Pb4Hg2S3Se3 (C2/m)
functional: DFT-HSE06
formation energy from the elements: -0.4 eV/atom

V4WRu (P4/mmm)
functional: DFT-HSE06
remark: doubtful: it includes the strain energy of another functional's geometry
formation energy from the elements: -0.3 eV/atom

PdMnO2 (R-3m)
functional: DFT-r2SCAN
formation energy from the elements: -1.4 eV/atom

Ta2V4N3 (C2/m)
functional: vdW-DF3-opt1
formation energy from the elements: -1.1 eV/atom

Zr2GaN (P6_3/mmc)
functional: DFT-HSE06
remark: doubtful: it includes the strain energy of another functional's geometry
formation energy from the elements: -1.3 eV/atom

ScNi2Al (P4/mmm)
functional: DFT (LDA)
remark: doubtful: it includes the strain energy of another functional's geometry
formation energy from the elements: -0.6 eV/atom

MgCd2S3 (P3m1)
functional: DFT-PBEsol
formation energy from the elements: -0.9 eV/atom

CoNi2Ge3 (P4/mmm)
functional: DFT-HSE06
formation energy from the elements: 0.0 eV/atom

SrLiN (I4mm)
functional: WC
formation energy from the elements: -0.3 eV/atom

RbCd3ZnPAs2 (Pmm2)
functional: DFT-HSE06
formation energy from the elements: -0.3 eV/atom

W5NbAl2 (P-4m2)
functional: optB88-vdW
formation energy from the elements: -0.1 eV/atom

Sn3SSe3Te2 (P3m1)
functional: r2SCAN+D3(BJ)
formation energy from the elements: -0.3 eV/atom

ZrTi2N3 (P-6m2)
functional: DFT-HSE06
formation energy from the elements: -1.7 eV/atom

Ta3C2 (R-3c)
functional: DFT-HSE06
formation energy from the elements: -0.7 eV/atom

Lu2AgSn (Fm-3m)
functional: rev-vdW-DF2
formation energy from the elements: -0.4 eV/atom

Sc2TaNbGe2 (P-4m2)
functional: DFT-PBEsol
formation energy from the elements: -0.7 eV/atom

RbNaAl2Si2 (P4mm)
functional: DFT-r2SCAN
formation energy from the elements: -0.1 eV/atom

Mg5HgSe4Te2 (P3m1)
functional: DFT-PBEsol
formation energy from the elements: -0.9 eV/atom

Zr2TaRu6In3 (Cmmm)
functional: DFT-r2SCAN
formation energy from the elements: -0.4 eV/atom

HfZr7Si4 (Amm2)
functional: PET-MAD-S 1.6 (machine-learned potential)
formation energy from the elements: -0.8 eV/atom

ScNi3Al4 (Im-3m)
functional: DFT (LDA)
formation energy from the elements: -0.3 eV/atom

Cs2PbF6 (P-3m1)
functional: vdW-DF3-opt2
formation energy from the elements: -2.6 eV/atom

Ag2HgGeTe4 (I-42m)
functional: vdW-DF
formation energy from the elements: -0.1 eV/atom

Pt8Ni2ZnHg (I4/mmm)
functional: DFT-r2SCAN
formation energy from the elements: -0.1 eV/atom